With Stillinger-Weber (force field), we obtain for Cd3Zn2Se3TeS (Cm) a modulus of rigidity (Hill average) of 30.40 GPa, a VRH-averaged elastic modulus E of 78.32 GPa, a highest Γ-point phonon frequency of the simulation cell of 413.6 1/cm, an E$_{mix}$ (ref. Cd$_3$Zn$_2$Se$_3$Te$_2$ and Cd$_3$Zn$_2$Se$_3$S$_2$, both Cm) of 12.51 meV per atom, a Hill-averaged Poisson ratio of 0.288 and an aggregate compressional wave velocity V$_P$ of 4.307 km/s.

Calculations on a neutral missing strontium atom (next to 6 Cu, 1 Ga and 6 Sr) in GaCu$_3$Sr$_4$ (Pmm2) (supercell of 32 atoms) with vdW-DF2 yield a density of states within about 0.4 eV of the Fermi energy of 0.641 states/eV per atom.

Calculations on a neutral missing chromium atom (next to 8 Cr) in Cr$_3$V (P4/mmm) (32-atom host supercell, Cr-rich regime) with r2SCAN+rVV10 yield a defect formation enthalpy ΔH$_f$ of 4.05 eV.

Calculations on the (11-20) surface of Sc3HfC2S2 (P3m1) (6.8 Å film) with DFT (PBEsol) yield a surface energy per unit area of 2.04 J/m^2.

Calculations on the (101) surface of La4YAu5 (P4/mmm) (14.4 Å film) with r2SCAN+SOC (remark: doubtful: it includes the strain energy of another functional's geometry) yield a surface energy per unit area of 1.07 J/m^2.

Calculations on Pt substituting for Ni in NbNi3Se4 (P-43m) (1 in 12) with DFT (PBEsol) yield an energy of substitution of 0.22 eV.

Calculations on neutral hydrogen in an interstitial position in Ca$_4$LiB$_3$N$_6$ (Im-3m) (supercell of 28 atoms) with DSH (remark: doubtful) yield a calculated largest energy gap near the Fermi level of 1.716 eV.

With DFT (r2SCAN), we obtain for PdSc$_3$O(110) surface (Cmcm) (slab thickness = 12.7 Å) a density of states within about 0.2 eV of the Fermi energy of 0.793 states/eV per atom.